Simulation summary

Compound & Theory & Static dielectric constant \\
\hline
β-K2SO4-type barium orthosilicate & r²SCAN & 16.0 \\